Simulation summary

AlNi2B2 (Cmmm) by MACE-MPA-0 (machine-learned potential) -> formation energy from the elements -0.21 eV atom⁻¹
Ti3TaCd2C2 (P3m1) by GAM -> formation energy from the elements -0.18 eV atom⁻¹
RhLiCs2F6 (Fm-3m) by PBEsol -> formation energy from the elements -2.39 eV atom⁻¹
Ir2Ti (Fd-3m) by HSE06 -> formation energy from the elements -0.41 eV atom⁻¹
CrTiZr4N6 (C2/m) by WC (remark: doubtful: it includes the strain energy of another functional's geometry) -> formation energy from the elements -1.71 eV atom⁻¹
ZrHf4S8Te2 (C2/m) by rev-vdW-DF2 -> formation energy from the elements -1.53 eV atom⁻¹
Zn2Pb2STe3 (R3m) by LDA -> formation energy from the elements -0.24 eV atom⁻¹
Cu2CaSi2 (I4/mmm) by RPA@r2SCAN -> formation energy from the elements -0.35 eV atom⁻¹
FeSnH (Pmma) by rVV10 -> formation energy from the elements 0.35 eV atom⁻¹
Cu3AuMg2 (R-3m) by r²SCAN -> formation energy from the elements -0.23 eV atom⁻¹
MoZrN2 (P-6) by PBEsol -> formation energy from the elements -1.22 eV atom⁻¹
Co2La2Si (R-3m) by MACE-MPA-0 (machine-learned potential) -> formation energy from the elements -0.44 eV atom⁻¹